Relaxed structures from a DFT study of these cases:
- a 2-atom Cu cluster on bare monoclinic WO3(001)
- a single Cu adatom on bare monoclinic WO3(001)
- a 3-atom Cu cluster on bare monoclinic WO3(001)
- a 4-atom Cu cluster on bare monoclinic WO3(001)
- a 5-atom Cu cluster on bare monoclinic WO3(001)
- a 6-atom Cu cluster on bare monoclinic WO3(001)

They can include metastable forms and reference structures, such as a clean host or a free molecule. Learned potentials proposed many of the starting structures, and made any amorphous part.

A slab (Cu2O96W32, net moment 0.5 μB), relaxed in r2SCAN+rVV10 with the first 64 atoms held:
130
Lattice="10.4162 0 0 -0.0416 10.4161 0 0 0 34.3" pbc="T T F"
O 4.424 1.112 2
O 9.318 1.441 2.007
O 9.612 6.32 2
O 4.089 6.649 2.007
W 4.149 1.048 3.661
W 9.276 1.123 3.662
O 8.126 4.812 3.746
O 2.88 4.854 3.699
W 4.048 6.331 3.662
W 9.336 6.256 3.661
O 2.897 10.02 3.746
O 8.067 10.062 3.699
O 2.665 2.281 3.782
O 5.56 5.126 3.781
O 7.852 7.489 3.782
O 0.332 10.335 3.781
O 7.857 2.3 4.171
O 0.109 2.528 4.24
O 5.28 2.56 4.194
O 0.368 5.108 4.168
O 2.628 7.508 4.171
O 5.297 7.736 4.24
O 0.051 7.768 4.194
O 5.555 10.316 4.168
W 1.564 3.659 4.407
W 6.673 3.763 4.408
W 6.751 8.867 4.407
W 1.444 8.971 4.408
O 9.296 0.739 5.964
O 3.805 1.02 5.976
O 4.067 5.947 5.964
O 8.992 6.228 5.976
O 1.916 3.687 6.095
O 6.723 4.072 6.104
O 7.103 8.895 6.095
O 1.494 9.28 6.104
W 4.214 0.994 7.665
W 9.344 1.102 7.664
O 0.459 2.131 7.727
O 5.624 2.179 7.666
O 8.207 2.538 7.728
O 0.05 4.708 7.725
W 9.402 6.202 7.665
W 4.115 6.31 7.664
O 5.646 7.339 7.727
O 0.395 7.387 7.666
O 2.978 7.746 7.728
O 5.237 9.916 7.725
O 3.039 2.491 8.233
O 5.211 4.751 8.222
O 2.626 5.152 8.223
O 8.226 7.699 8.233
O -0.018 9.959 8.222
O 7.813 10.36 8.223
W 1.601 3.622 8.293
W 6.707 3.694 8.293
O 7.883 5.107 8.284
W 6.788 8.83 8.293
W 1.478 8.902 8.293
O 2.654 10.315 8.284
O 4.554 1.029 9.857
O 9.432 1.367 9.868
O 9.741 6.237 9.857
O 4.203 6.575 9.868
O 6.736 3.256 9.978
O 1.198 3.59 9.988
O 1.509 8.464 9.978
O 6.398 8.799 9.995
W 9.463 0.919 11.55
W 4.144 0.993 11.548
O 3.064 4.715 11.54
W 4.227 6.121 11.548
W 9.337 6.195 11.55
O 2.718 2.133 11.599
O 8.321 4.673 11.612
O 5.742 5.089 11.628
O 7.912 7.345 11.621
O 3.096 9.881 11.618
O 8.253 9.925 11.566
O 0.516 10.298 11.625
O 7.968 2.088 12.11
O 5.293 2.493 12.121
O 0.492 5.132 12.113
O 2.743 7.296 12.111
O 0.067 7.702 12.12
O 5.679 10.334 12.117
O 0.128 2.447 12.182
W 6.818 3.511 12.181
W 1.532 3.622 12.175
O 5.322 7.655 12.182
W 1.589 8.72 12.182
W 6.718 8.829 12.177
O 9.457 0.56 13.731
O 3.835 0.948 13.733
O 4.205 5.748 13.722
O 9.042 6.13 13.735
O 1.962 3.598 13.86
O 6.877 3.874 13.883
O 7.124 8.807 13.888
O 1.643 9.082 13.883
W 9.497 0.874 15.427
W 4.177 0.951 15.424
W 4.249 6.068 15.417
W 9.38 6.138 15.426
O 5.634 2.106 15.644
O 5.655 7.289 15.613
O 5.371 9.944 15.631
O 0.474 2.082 15.652
O 8.309 2.316 15.691
O 0.188 4.733 15.654
O 0.401 7.313 15.656
O 3.078 7.523 15.681
O 8.266 7.545 16.033
O 3.089 2.332 16.073
O 5.402 4.74 16.073
O 2.836 5.007 16.091
O 8.081 4.97 16.138
W 6.807 8.767 16.074
O 0.169 9.943 16.082
O 2.855 10.173 16.127
O 8.015 10.21 16.066
W 6.869 3.493 16.189
W 1.616 3.558 16.184
W 1.641 8.7 16.189
O 1.335 3.526 17.849
O 6.509 8.708 17.796
O 6.853 3.209 17.854
O 1.64 8.421 17.855
Cu 6.199 8.252 19.524
Cu 5.837 7.576 21.574

A slab (Cu2O96W32), relaxed in PBEsol with the first 64 atoms held:
130
Lattice="10.4162 0 0 -0.0416 10.4161 0 0 0 34.3" pbc="T T F"
O 4.424 1.112 2
O 9.318 1.441 2.007
O 9.612 6.32 2
O 4.089 6.649 2.007
W 4.149 1.048 3.661
W 9.276 1.123 3.662
O 8.126 4.812 3.746
O 2.88 4.854 3.699
W 4.048 6.331 3.662
W 9.336 6.256 3.661
O 2.897 10.02 3.746
O 8.067 10.062 3.699
O 2.665 2.281 3.782
O 5.56 5.126 3.781
O 7.852 7.489 3.782
O 0.332 10.335 3.781
O 7.857 2.3 4.171
O 0.109 2.528 4.24
O 5.28 2.56 4.194
O 0.368 5.108 4.168
O 2.628 7.508 4.171
O 5.297 7.736 4.24
O 0.051 7.768 4.194
O 5.555 10.316 4.168
W 1.564 3.659 4.407
W 6.673 3.763 4.408
W 6.751 8.867 4.407
W 1.444 8.971 4.408
O 9.296 0.739 5.964
O 3.805 1.02 5.976
O 4.067 5.947 5.964
O 8.992 6.228 5.976
O 1.916 3.687 6.095
O 6.723 4.072 6.104
O 7.103 8.895 6.095
O 1.494 9.28 6.104
W 4.214 0.994 7.665
W 9.344 1.102 7.664
O 0.459 2.131 7.727
O 5.624 2.179 7.666
O 8.207 2.538 7.728
O 0.05 4.708 7.725
W 9.402 6.202 7.665
W 4.115 6.31 7.664
O 5.646 7.339 7.727
O 0.395 7.387 7.666
O 2.978 7.746 7.728
O 5.237 9.916 7.725
O 3.039 2.491 8.233
O 5.211 4.751 8.222
O 2.626 5.152 8.223
O 8.226 7.699 8.233
O -0.018 9.959 8.222
O 7.813 10.36 8.223
W 1.601 3.622 8.293
W 6.707 3.694 8.293
O 7.883 5.107 8.284
W 6.788 8.83 8.293
W 1.478 8.902 8.293
O 2.654 10.315 8.284
O 4.554 1.029 9.857
O 9.432 1.367 9.868
O 9.741 6.237 9.857
O 4.203 6.575 9.868
O 6.736 3.266 9.995
O 1.258 3.602 10.038
O 1.51 8.5 10.015
O 6.412 8.82 10.008
W 4.233 1 11.566
W 9.439 1.004 11.566
O 8.282 4.698 11.612
O 5.699 5.056 11.628
W 4.248 6.219 11.567
W 9.37 6.212 11.557
O 7.926 7.38 11.591
O 8.237 9.968 11.633
O 2.749 2.152 11.694
O 3.034 4.759 11.657
O 3.056 9.929 11.674
O 0.456 10.267 11.682
O 7.98 2.116 12.112
O 5.319 2.466 12.133
W 1.596 3.624 12.111
O 0.434 5.074 12.149
O 2.754 7.335 12.119
O 0.095 7.661 12.145
W 1.589 8.787 12.142
O 5.637 10.304 12.123
O 0.164 2.439 12.156
W 6.823 3.585 12.179
O 5.345 7.644 12.153
W 6.798 8.832 12.176
O 4.343 5.749 13.7
O 8.76 6.155 13.669
O 9.49 0.649 13.795
O 3.855 0.935 13.847
O 1.929 3.542 13.945
O 6.878 3.88 13.912
O 7.116 8.811 13.897
O 1.642 9.127 13.913
O 0.314 4.964 15.224
W 9.341 6.232 15.294
O 0.167 7.564 15.263
W 4.281 6.149 15.375
O 2.93 7.426 15.402
W 4.159 0.943 15.538
W 9.443 0.91 15.494
O 8.115 2.214 15.721
O 5.491 7.498 15.707
O 5.435 2.302 15.785
O 5.499 10.141 15.781
O 0.279 2.303 15.855
W 1.627 3.626 15.874
W 1.595 8.733 15.944
O 3.013 4.93 16.071
O 5.587 4.958 16.1
O 8.118 7.417 16.096
O 0.307 10.101 16.122
O 2.87 2.259 16.166
W 6.807 3.525 16.235
O 2.945 10.018 16.227
O 8.164 10.108 16.165
O 8.308 4.851 16.282
W 6.802 8.794 16.251
Cu 9.671 4.473 17.484
O 1.445 7.883 17.511
O 1.088 4.222 17.621
Cu 1.228 6.089 17.74
O 6.83 3.275 17.919
O 6.55 8.763 17.929

A slab (Cu2O96W32), relaxed in rev-vdW-DF2 with the first 64 atoms held:
130
Lattice="10.4162 0 0 -0.0416 10.4161 0 0 0 34.3" pbc="T T F"
O 4.424 1.112 2
O 9.318 1.441 2.007
O 9.612 6.32 2
O 4.089 6.649 2.007
W 4.149 1.048 3.661
W 9.276 1.123 3.662
O 8.126 4.812 3.746
O 2.88 4.854 3.699
W 4.048 6.331 3.662
W 9.336 6.256 3.661
O 2.897 10.02 3.746
O 8.067 10.062 3.699
O 2.665 2.281 3.782
O 5.56 5.126 3.781
O 7.852 7.489 3.782
O 0.332 10.335 3.781
O 7.857 2.3 4.171
O 0.109 2.528 4.24
O 5.28 2.56 4.194
O 0.368 5.108 4.168
O 2.628 7.508 4.171
O 5.297 7.736 4.24
O 0.051 7.768 4.194
O 5.555 10.316 4.168
W 1.564 3.659 4.407
W 6.673 3.763 4.408
W 6.751 8.867 4.407
W 1.444 8.971 4.408
O 9.296 0.739 5.964
O 3.805 1.02 5.976
O 4.067 5.947 5.964
O 8.992 6.228 5.976
O 1.916 3.687 6.095
O 6.723 4.072 6.104
O 7.103 8.895 6.095
O 1.494 9.28 6.104
W 4.214 0.994 7.665
W 9.344 1.102 7.664
O 0.459 2.131 7.727
O 5.624 2.179 7.666
O 8.207 2.538 7.728
O 0.05 4.708 7.725
W 9.402 6.202 7.665
W 4.115 6.31 7.664
O 5.646 7.339 7.727
O 0.395 7.387 7.666
O 2.978 7.746 7.728
O 5.237 9.916 7.725
O 3.039 2.491 8.233
O 5.211 4.751 8.222
O 2.626 5.152 8.223
O 8.226 7.699 8.233
O -0.018 9.959 8.222
O 7.813 10.36 8.223
W 1.601 3.622 8.293
W 6.707 3.694 8.293
O 7.883 5.107 8.284
W 6.788 8.83 8.293
W 1.478 8.902 8.293
O 2.654 10.315 8.284
O 4.554 1.029 9.857
O 9.432 1.367 9.868
O 9.741 6.237 9.857
O 4.203 6.575 9.868
O 6.739 3.236 9.996
O 1.227 3.6 10.039
O 1.511 8.467 10.014
O 6.38 8.817 10.009
W 4.212 0.995 11.568
W 9.453 0.968 11.565
O 8.329 4.641 11.615
O 3.063 4.704 11.628
O 5.745 5.071 11.602
W 4.262 6.184 11.566
W 9.352 6.208 11.558
O 7.879 7.327 11.57
O 8.262 9.915 11.592
O 2.704 2.1 11.668
O 3.099 9.867 11.663
O 0.5 10.283 11.658
W 1.581 3.619 12.133
O 7.95 2.054 12.155
O 0.126 2.45 12.197
O 5.28 2.489 12.156
W 6.835 3.552 12.193
O 0.467 5.098 12.184
O 2.722 7.271 12.156
O 5.312 7.648 12.206
O 0.056 7.683 12.164
W 1.603 8.754 12.16
W 6.783 8.83 12.189
O 5.664 10.329 12.162
O 4.349 5.639 13.709
O 8.724 6.143 13.693
O 9.498 0.533 13.801
O 3.79 0.91 13.849
O 6.881 3.903 13.921
O 7.177 8.805 13.899
O 1.652 9.139 13.924
O 1.966 3.516 13.957
O 0.28 4.894 15.249
W 9.339 6.202 15.313
O 0.209 7.501 15.263
W 4.301 6.103 15.375
O 2.973 7.42 15.389
W 4.156 0.918 15.534
W 9.447 0.857 15.496
O 5.556 7.442 15.631
O 8.142 2.211 15.653
O 5.458 2.268 15.724
O 5.493 10.092 15.745
O 0.308 2.234 15.844
W 1.628 3.589 15.906
W 1.618 8.692 15.977
O 2.987 4.934 16.095
O 2.903 2.243 16.217
W 6.821 3.483 16.244
O 5.57 4.913 16.176
O 8.165 7.42 16.159
O 0.292 10.032 16.159
O 8.301 4.841 16.346
W 6.8 8.767 16.277
O 2.948 10 16.271
O 8.14 10.122 16.254
Cu 9.641 4.43 17.603
O 1.487 7.846 17.553
O 1.081 4.153 17.659
Cu 1.272 6.037 17.831
O 6.85 3.144 17.921
O 6.463 8.708 17.946

A slab (Cu2O96W32, net moment 0.5 μB), relaxed in PBEsol with the first 64 atoms held:
130
Lattice="10.4162 0 0 -0.0416 10.4161 0 0 0 34.3" pbc="T T F"
O 4.424 1.112 2
O 9.318 1.441 2.007
O 9.612 6.32 2
O 4.089 6.649 2.007
W 4.149 1.048 3.661
W 9.276 1.123 3.662
O 8.126 4.812 3.746
O 2.88 4.854 3.699
W 4.048 6.331 3.662
W 9.336 6.256 3.661
O 2.897 10.02 3.746
O 8.067 10.062 3.699
O 2.665 2.281 3.782
O 5.56 5.126 3.781
O 7.852 7.489 3.782
O 0.332 10.335 3.781
O 7.857 2.3 4.171
O 0.109 2.528 4.24
O 5.28 2.56 4.194
O 0.368 5.108 4.168
O 2.628 7.508 4.171
O 5.297 7.736 4.24
O 0.051 7.768 4.194
O 5.555 10.316 4.168
W 1.564 3.659 4.407
W 6.673 3.763 4.408
W 6.751 8.867 4.407
W 1.444 8.971 4.408
O 9.296 0.739 5.964
O 3.805 1.02 5.976
O 4.067 5.947 5.964
O 8.992 6.228 5.976
O 1.916 3.687 6.095
O 6.723 4.072 6.104
O 7.103 8.895 6.095
O 1.494 9.28 6.104
W 4.214 0.994 7.665
W 9.344 1.102 7.664
O 0.459 2.131 7.727
O 5.624 2.179 7.666
O 8.207 2.538 7.728
O 0.05 4.708 7.725
W 9.402 6.202 7.665
W 4.115 6.31 7.664
O 5.646 7.339 7.727
O 0.395 7.387 7.666
O 2.978 7.746 7.728
O 5.237 9.916 7.725
O 3.039 2.491 8.233
O 5.211 4.751 8.222
O 2.626 5.152 8.223
O 8.226 7.699 8.233
O -0.018 9.959 8.222
O 7.813 10.36 8.223
W 1.601 3.622 8.293
W 6.707 3.694 8.293
O 7.883 5.107 8.284
W 6.788 8.83 8.293
W 1.478 8.902 8.293
O 2.654 10.315 8.284
O 4.554 1.029 9.857
O 9.432 1.367 9.868
O 9.741 6.237 9.857
O 4.203 6.575 9.868
O 6.733 3.29 9.992
O 1.23 3.583 9.999
O 1.506 8.498 9.992
O 6.433 8.793 10.007
W 4.196 0.985 11.568
W 9.439 0.969 11.57
O 3.068 4.734 11.583
O 8.311 4.706 11.647
W 4.202 6.169 11.568
W 9.39 6.187 11.569
O 8.258 9.947 11.615
O 2.751 2.15 11.664
O 5.73 5.109 11.69
O 7.943 7.364 11.691
O 3.087 9.911 11.654
O 0.504 10.318 11.686
O 7.976 2.127 12.086
O 5.31 2.498 12.118
O 0.507 5.132 12.084
O 2.749 7.333 12.087
O 0.083 7.707 12.117
O 5.693 10.335 12.092
O 0.138 2.462 12.173
W 1.572 3.603 12.192
W 6.803 3.565 12.199
O 5.33 7.669 12.176
W 1.574 8.773 12.198
W 6.756 8.811 12.198
O 9.438 0.654 13.769
O 3.915 0.951 13.765
O 4.178 5.831 13.755
O 9.128 6.124 13.765
O 1.925 3.615 13.898
O 6.878 3.853 13.918
O 7.082 8.825 13.931
O 1.641 9.062 13.917
W 9.481 0.912 15.479
W 4.195 0.965 15.473
W 4.232 6.104 15.463
W 9.4 6.149 15.473
O 0.45 2.124 15.744
O 5.623 2.141 15.743
O 5.627 7.331 15.686
O 5.389 9.98 15.732
O 8.284 2.327 15.798
O 0.209 4.765 15.763
O 0.391 7.346 15.751
O 3.052 7.534 15.776
O 8.254 7.544 16.04
O 3.074 2.334 16.097
O 5.414 4.782 16.088
O 2.854 5.005 16.133
W 6.814 8.774 16.129
O 0.179 9.984 16.103
O 2.862 10.186 16.148
O 8.033 10.209 16.099
O 8.091 4.982 16.161
W 6.858 3.532 16.257
W 1.625 3.567 16.259
W 1.63 8.737 16.254
O 6.831 3.306 17.938
O 1.391 3.532 17.939
O 1.626 8.503 17.935
O 6.567 8.705 17.866
Cu 6.287 8.337 19.6
Cu 5.922 7.718 21.676

A slab (Cu2O96W32, net moment 0.5 μB), relaxed in rev-vdW-DF2 with the first 64 atoms held:
130
Lattice="10.4162 0 0 -0.0416 10.4161 0 0 0 34.3" pbc="T T F"
O 4.424 1.112 2
O 9.318 1.441 2.007
O 9.612 6.32 2
O 4.089 6.649 2.007
W 4.149 1.048 3.661
W 9.276 1.123 3.662
O 8.126 4.812 3.746
O 2.88 4.854 3.699
W 4.048 6.331 3.662
W 9.336 6.256 3.661
O 2.897 10.02 3.746
O 8.067 10.062 3.699
O 2.665 2.281 3.782
O 5.56 5.126 3.781
O 7.852 7.489 3.782
O 0.332 10.335 3.781
O 7.857 2.3 4.171
O 0.109 2.528 4.24
O 5.28 2.56 4.194
O 0.368 5.108 4.168
O 2.628 7.508 4.171
O 5.297 7.736 4.24
O 0.051 7.768 4.194
O 5.555 10.316 4.168
W 1.564 3.659 4.407
W 6.673 3.763 4.408
W 6.751 8.867 4.407
W 1.444 8.971 4.408
O 9.296 0.739 5.964
O 3.805 1.02 5.976
O 4.067 5.947 5.964
O 8.992 6.228 5.976
O 1.916 3.687 6.095
O 6.723 4.072 6.104
O 7.103 8.895 6.095
O 1.494 9.28 6.104
W 4.214 0.994 7.665
W 9.344 1.102 7.664
O 0.459 2.131 7.727
O 5.624 2.179 7.666
O 8.207 2.538 7.728
O 0.05 4.708 7.725
W 9.402 6.202 7.665
W 4.115 6.31 7.664
O 5.646 7.339 7.727
O 0.395 7.387 7.666
O 2.978 7.746 7.728
O 5.237 9.916 7.725
O 3.039 2.491 8.233
O 5.211 4.751 8.222
O 2.626 5.152 8.223
O 8.226 7.699 8.233
O -0.018 9.959 8.222
O 7.813 10.36 8.223
W 1.601 3.622 8.293
W 6.707 3.694 8.293
O 7.883 5.107 8.284
W 6.788 8.83 8.293
W 1.478 8.902 8.293
O 2.654 10.315 8.284
O 4.554 1.029 9.857
O 9.432 1.367 9.868
O 9.741 6.237 9.857
O 4.203 6.575 9.868
O 6.734 3.258 9.993
O 1.198 3.585 10.001
O 1.506 8.468 9.993
O 6.402 8.795 10.01
W 9.455 0.935 11.569
W 4.17 0.983 11.568
O 2.7 2.099 11.631
O 8.353 4.646 11.643
O 3.094 4.684 11.552
W 4.219 6.133 11.565
W 9.365 6.184 11.57
O 3.127 9.854 11.648
O 8.285 9.897 11.588
O 5.77 5.117 11.662
O 7.896 7.312 11.66
O 0.541 10.326 11.665
O 7.945 2.061 12.127
O 5.271 2.516 12.143
O 0.528 5.154 12.128
O 2.72 7.27 12.126
O 0.046 7.725 12.144
O 5.713 10.355 12.136
O 0.103 2.47 12.213
W 6.815 3.53 12.212
W 1.553 3.606 12.203
O 5.301 7.675 12.218
W 1.586 8.738 12.213
W 6.739 8.815 12.21
O 9.457 0.563 13.786
O 3.845 0.945 13.777
O 4.196 5.733 13.755
O 9.067 6.114 13.783
O 1.971 3.588 13.9
O 6.886 3.868 13.928
O 7.14 8.805 13.934
O 1.652 9.075 13.93
W 4.197 0.938 15.478
W 9.505 0.866 15.496
W 4.258 6.059 15.461
W 9.402 6.121 15.487
O 5.7 7.248 15.629
O 0.514 2.045 15.734
O 5.673 2.075 15.711
O 0.178 4.688 15.729
O 0.447 7.275 15.726
O 3.118 7.542 15.747
O 5.361 9.906 15.668
O 8.343 2.333 15.776
O 3.13 2.346 16.148
O 5.387 4.709 16.142
O 8.311 7.558 16.099
W 6.822 8.747 16.133
O 8 10.222 16.147
O 2.821 5.021 16.15
O 8.07 4.985 16.217
O 0.158 9.904 16.157
O 2.848 10.189 16.207
W 1.636 3.542 16.277
W 6.878 3.488 16.279
W 1.657 8.692 16.276
O 6.463 8.656 17.855
O 6.856 3.206 17.959
O 1.364 3.516 17.959
O 1.666 8.405 17.956
Cu 5.589 8.08 19.352
Cu 4.375 7.17 20.992

A slab (Cu3O96W32, net moment 0.1 μB), relaxed in r2SCAN+rVV10 with the first 64 atoms held:
131
Lattice="10.4162 0 0 -0.0416 10.4161 0 0 0 34.3" pbc="T T F"
O 4.424 1.112 2
O 9.318 1.441 2.007
O 9.612 6.32 2
O 4.089 6.649 2.007
W 4.149 1.048 3.661
W 9.276 1.123 3.662
O 8.126 4.812 3.746
O 2.88 4.854 3.699
W 4.048 6.331 3.662
W 9.336 6.256 3.661
O 2.897 10.02 3.746
O 8.067 10.062 3.699
O 2.665 2.281 3.782
O 5.56 5.126 3.781
O 7.852 7.489 3.782
O 0.332 10.335 3.781
O 7.857 2.3 4.171
O 0.109 2.528 4.24
O 5.28 2.56 4.194
O 0.368 5.108 4.168
O 2.628 7.508 4.171
O 5.297 7.736 4.24
O 0.051 7.768 4.194
O 5.555 10.316 4.168
W 1.564 3.659 4.407
W 6.673 3.763 4.408
W 6.751 8.867 4.407
W 1.444 8.971 4.408
O 9.296 0.739 5.964
O 3.805 1.02 5.976
O 4.067 5.947 5.964
O 8.992 6.228 5.976
O 1.916 3.687 6.095
O 6.723 4.072 6.104
O 7.103 8.895 6.095
O 1.494 9.28 6.104
W 4.214 0.994 7.665
W 9.344 1.102 7.664
O 0.459 2.131 7.727
O 5.624 2.179 7.666
O 8.207 2.538 7.728
O 0.05 4.708 7.725
W 9.402 6.202 7.665
W 4.115 6.31 7.664
O 5.646 7.339 7.727
O 0.395 7.387 7.666
O 2.978 7.746 7.728
O 5.237 9.916 7.725
O 3.039 2.491 8.233
O 5.211 4.751 8.222
O 2.626 5.152 8.223
O 8.226 7.699 8.233
O -0.018 9.959 8.222
O 7.813 10.36 8.223
W 1.601 3.622 8.293
W 6.707 3.694 8.293
O 7.883 5.107 8.284
W 6.788 8.83 8.293
W 1.478 8.902 8.293
O 2.654 10.315 8.284
O 4.554 1.029 9.857
O 9.432 1.367 9.868
O 9.741 6.237 9.857
O 4.203 6.575 9.868
O 6.739 3.264 9.984
O 1.202 3.586 9.989
O 1.51 8.477 9.986
O 6.408 8.808 9.998
O 3.032 4.737 11.55
W 4.182 1.011 11.553
W 9.465 0.98 11.557
O 2.723 2.139 11.63
O 8.296 4.683 11.646
W 4.231 6.169 11.56
W 9.367 6.213 11.552
O 7.91 7.345 11.622
O 3.07 9.906 11.65
O 8.247 9.945 11.617
O 0.476 10.28 11.644
O 5.712 5.057 11.661
O 7.957 2.082 12.095
O 5.306 2.479 12.118
O 0.453 5.101 12.121
O 2.734 7.321 12.116
O 0.075 7.685 12.114
O 5.644 10.306 12.125
O 0.136 2.438 12.175
W 6.835 3.544 12.187
W 1.577 3.634 12.177
O 5.338 7.641 12.174
W 1.593 8.765 12.168
W 6.764 8.839 12.171
O 4.165 5.732 13.664
O 8.989 6.137 13.73
O 9.464 0.619 13.844
O 3.825 0.966 13.769
O 1.938 3.612 13.887
O 6.917 3.784 13.93
O 7.149 8.826 13.893
O 1.588 9.133 13.893
O 3.134 7.637 15.341
W 4.287 6.095 15.352
W 9.349 6.168 15.408
W 9.551 0.838 15.545
W 4.156 0.97 15.453
O 0.422 7.306 15.514
O 5.722 7.256 15.481
O 5.342 9.922 15.638
O 5.685 2.036 15.681
O 0.501 2.079 15.75
O 0.137 4.737 15.707
O 5.338 4.65 15.843
O 8.345 2.303 15.993
W 1.71 8.64 16.026
W 6.792 8.789 16.048
O 3.127 2.407 16.069
W 6.89 3.467 16.143
O 8.021 4.979 16.087
O 2.767 5.141 16.067
O 8.302 7.561 16.056
O 8.014 10.207 16.126
W 1.612 3.621 16.174
O 0.195 9.89 16.171
O 2.827 10.193 16.159
O 1.921 7.987 17.635
O 6.531 3.532 17.847
O 6.435 8.607 17.755
O 1.423 3.626 17.859
Cu 3.217 6.513 17.998
Cu 5.115 5.019 18.051
Cu 5.327 7.285 18.431

A slab (Cu3O96W32, net moment 0.1 μB), relaxed in r2SCAN+rVV10 with the first 64 atoms held:
131
Lattice="10.4162 0 0 -0.0416 10.4161 0 0 0 34.3" pbc="T T F"
O 4.424 1.112 2
O 9.318 1.441 2.007
O 9.612 6.32 2
O 4.089 6.649 2.007
W 4.149 1.048 3.661
W 9.276 1.123 3.662
O 8.126 4.812 3.746
O 2.88 4.854 3.699
W 4.048 6.331 3.662
W 9.336 6.256 3.661
O 2.897 10.02 3.746
O 8.067 10.062 3.699
O 2.665 2.281 3.782
O 5.56 5.126 3.781
O 7.852 7.489 3.782
O 0.332 10.335 3.781
O 7.857 2.3 4.171
O 0.109 2.528 4.24
O 5.28 2.56 4.194
O 0.368 5.108 4.168
O 2.628 7.508 4.171
O 5.297 7.736 4.24
O 0.051 7.768 4.194
O 5.555 10.316 4.168
W 1.564 3.659 4.407
W 6.673 3.763 4.408
W 6.751 8.867 4.407
W 1.444 8.971 4.408
O 9.296 0.739 5.964
O 3.805 1.02 5.976
O 4.067 5.947 5.964
O 8.992 6.228 5.976
O 1.916 3.687 6.095
O 6.723 4.072 6.104
O 7.103 8.895 6.095
O 1.494 9.28 6.104
W 4.214 0.994 7.665
W 9.344 1.102 7.664
O 0.459 2.131 7.727
O 5.624 2.179 7.666
O 8.207 2.538 7.728
O 0.05 4.708 7.725
W 9.402 6.202 7.665
W 4.115 6.31 7.664
O 5.646 7.339 7.727
O 0.395 7.387 7.666
O 2.978 7.746 7.728
O 5.237 9.916 7.725
O 3.039 2.491 8.233
O 5.211 4.751 8.222
O 2.626 5.152 8.223
O 8.226 7.699 8.233
O -0.018 9.959 8.222
O 7.813 10.36 8.223
W 1.601 3.622 8.293
W 6.707 3.694 8.293
O 7.883 5.107 8.284
W 6.788 8.83 8.293
W 1.478 8.902 8.293
O 2.654 10.315 8.284
O 4.554 1.029 9.857
O 9.432 1.367 9.868
O 9.741 6.237 9.857
O 4.203 6.575 9.868
O 6.733 3.261 9.981
O 1.22 3.587 9.998
O 1.508 8.479 9.988
O 6.392 8.794 9.99
W 4.202 1.004 11.556
W 9.441 0.964 11.555
O 2.73 2.126 11.643
O 3.045 4.731 11.594
O 8.301 4.684 11.622
O 5.706 5.067 11.643
W 4.225 6.174 11.556
W 9.375 6.209 11.558
O 7.916 7.341 11.622
O 3.073 9.9 11.641
O 8.229 9.938 11.567
O 0.471 10.273 11.663
O 7.958 2.1 12.105
O 5.307 2.479 12.125
O 0.464 5.087 12.13
O 2.731 7.309 12.108
O 0.086 7.681 12.135
O 5.653 10.304 12.114
O 0.141 2.429 12.172
W 1.576 3.608 12.173
W 6.83 3.566 12.184
O 5.326 7.638 12.173
W 1.603 8.77 12.172
W 6.764 8.821 12.177
O 9.377 0.573 13.729
O 4.216 5.777 13.743
O 8.968 6.108 13.728
O 3.868 0.908 13.782
O 1.955 3.558 13.897
O 6.872 3.895 13.903
O 7.13 8.806 13.884
O 1.677 9.109 13.906
W 9.43 0.878 15.417
W 4.242 6.08 15.433
W 9.462 6.159 15.385
O 0.468 7.308 15.396
W 4.231 0.925 15.46
O 0.162 4.68 15.536
O 0.48 2.036 15.649
O 5.66 2.093 15.638
O 8.322 2.379 15.676
O 5.682 7.257 15.675
O 3.104 7.563 15.69
O 5.359 9.916 15.726
O 2.795 5.016 16.043
O 8.345 7.583 16.036
W 1.642 8.757 16.049
O 0.14 9.917 15.988
O 3.114 2.332 16.1
W 1.635 3.507 16.055
O 5.359 4.716 16.093
O 7.991 10.251 16.107
W 6.857 3.521 16.176
O 8.035 5.043 16.213
W 6.829 8.723 16.172
O 2.829 10.189 16.194
O 1.41 8.318 17.732
O 6.861 3.226 17.846
O 1.273 3.564 17.772
Cu 8.698 5.848 17.933
O 6.605 8.639 17.851
Cu 0.145 7.133 18.422
Cu 0.232 4.848 18.588
